Calculated properties

crystal, case, functional, distance between the outermost atomic planes [Å], average of the 6 shortest interatomic distances from the doping site [Å], relative variation of the area per atom [%]
In2S2Se, "Se-site Sb (Sb_Se) in a sheet, 25% Sb", r2SCAN meta-GGA, 6.371, 3.002, 0.074